[r²SCAN] lanthanum magnesium nickel silicide LaMgNiSi2 [I-4m2]: bulk resistivity times mean free path along the axis where the product is largest = 23.1 ×10⁻¹⁶ Ω m²
[r²SCAN] Mo-Cr compound MoCr4 [I4/m]: B0 = 124 GPa